compound; symmetry; functional; polycrystalline longitudinal sound velocity [km s⁻¹]; vt (polycrystal) [km s⁻¹]; θD^el [K]
Pb₂Sn₄SiC; #82; DFT (LDA); 3.779; 2.150; 239.0